DFT results

* Ti2CN (space group R-3m): DFT-PBEsol cell volume per atom 9.6 Å3/atom
* lead sesquioxide (Pb2O3) (space group Cmcm), (010) slab, 16.6-Å-thick slab: DFT-PBEsol ionization potential 5.28 eV